## orthorhombic IrRhPt2O8 (Pmmm, no. 47)
r²SCAN results
remark: doubtful: it includes the strain energy of another functional's geometry
energy relative to the composition-weighted average of RhPtO4 and IrPtO4 in their Pmmm forms: -9.402 meV atom⁻¹

## monoclinic Li2VO3 (Cc, no. 9)
MACE-MPA-0 (machine-learned potential) results
cell volume per atom: 9 Å³/atom

## tetragonal CsTlClI (110) (P4mm, no. 99), film 13.7 angstroms in thickness
LDA results
E_vac − E_VBM: 5.1 eV

## SrCu2O2 (Fddd), Lu substituting for Sr, 1 in 6
LAK results
remark: doubtful
net spin magnetic moment per cell: 0.336 μB
maximum site-projected spin moment: 0.012 μB

## ScInSb2Te6, neutral Te vacancy (site 3 of 6) in a sheet, simulation box of 20 atoms
GGA-PBE results
theoretical E_gap (HOMO-LUMO): 0.000 eV

## Hf4CN3 (C2/m), (010) surface, 8.0 Å film
GGA-PBEsol results
mean density of states in a window of roughly ±0.2 eV centred on E_F: 0.473 states/eV per atom

## PbSnTe2 (R-3m), (11-20) surface, 9.0 Å film
GGA-PBEsol results
E_vac − E_VBM: 4.6 eV

## rhombohedral WSTe (R3m, no. 160), two-dimensional structure, 2 ML
MACE-MPA-0+D3(BJ) (machine-learned potential) results
cleaving energy: 0.7 J/m^2

## trigonal Al2CS (P3m1, no. 156)
GGA-PBE results
remark: doubtful
m_h* (harmonic average over directions): 0.531 m_0

## vacancy-ordered double perovskite Cs2SnI6, Te on the I site, on 1 of 24 sublattice sites
GGA-PBE results
remark: doubtful: the moment doesn't fit the electron count, so bands are partly filled on this k-mesh
net spin magnetic moment per cell: 1.25 μB
maximum site-projected spin moment: 0.488 μB

## zinc-blende BN (110), film 5.1 angstroms in thickness
GGA-PBEsol results
E_vac − E_VBM: 6.5 eV

## rhombohedral BiSbSe3 (R3m, no. 160), two-dimensional structure, 3 ML
LDA results
electron affinity χ: 5.1 eV

## Nowotny–Juza LiZnN (110), film 10.4 angstroms in thickness
MS2 results
remark: doubtful: it includes the strain energy of another functional's geometry
surface energy: 1.1 J/m^2

## CeTe3 (Cmcm), sheet, 1 layer
rev-vdW-DF2 results
near-E_F spin polarization: 82.01 %
maximum site-projected spin moment: 0.618 μB

## AgAl (P-6m2)
GGA-PBEsol results
mean density of states in a window of roughly ±0.2 eV centred on E_F: 0.258 states/eV per atom
mean carrier speed at the Fermi energy: 9.831 10⁵ m/s

## monoclinic NbSnS3Se (Cm, no. 8), N on the S site (site 5 of 6), on 1 of 18 sublattice sites
rVV10 results
mean density of states in a window of roughly ±0.4 eV centred on E_F: 0.245 states/eV per atom